[r²SCAN+rVV10] (0001) surface of ruthenium carrying 1.0 Cl per nm² on the terrace, etch step *Ru + *Cl → RuCl(g) (the Ru is an adatom, and takes Cl from the terrace), 1.01 nm² surface cell (remark: not checked against measurements; the open-shell product is less sure): reaction energy (to the separated products) = 5.62 eV, desorption energy of the gaseous product (from its lowest adsorbed form found) = 5.56 eV
[r²SCAN+rVV10] clean Mo(110) surface, reaction MoCl5 → MoCl4* + Cl* at a full inhibitor layer of 1-hexene (bound by BuCHCH2 → C6H11* + ½ H2; 0.7 per nm²), 1.54 nm² supercell (remark: not checked against measurements; other bonds change too): reaction energy (from the separated reactants to the adsorbed products) = -10.22 eV